Simulation summary

Within HISS, O vacancy with added N near the amorphous Al₂O₃/amorphous InGaZnO₄ interface (6.6 Å into the amorphous InGaZnO4 from interface 2) (remark: one site in one model; a metastable level in HSE06; the glass itself may hold the carrier; the defect moves or rebonds away from this site; includes a wider rearrangement of the stack; an unsure charge correction; the same calculation in HSE06 missed its lab check) is found to have an ε(+5/+4) − E_VBM, a-InGaZnO₄ of 2.90 eV and an ε(+4/+3) − E_VBM, a-InGaZnO₄ of 3.24 eV.
C_O + H near the interface of amorphous HfO₂ on amorphous InGaZnO₄ (3.1 Å into the amorphous InGaZnO4 from interface 1) was studied in HSE06 (remark: one site in one model; one charge is only metastable; the glass itself may hold the carrier; the passivant doesn't stay bonded at the defect; includes a wider rearrangement of the stack; an unsure charge correction; its depth differs with its charge; this method missed its lab check), where its ε(+7/+3) − E_VBM, a-InGaZnO₄ equals 3.13 eV and its ε(+5/+4) − E_VBM, a-InGaZnO₄ equals 3.28 eV.
Within TASK, model 2 of the a-SiO₂/a-InGaZnO₄ interface with a nearby oxygen vacancy (0.4 Å into the amorphous SiO2 from interface 1) (remark: one site in one model; one charge is only metastable; the same calculation in HSE06 missed its lab check) is found to have an ε(-1/-2) − E_VBM, a-InGaZnO₄ of 2.72 eV.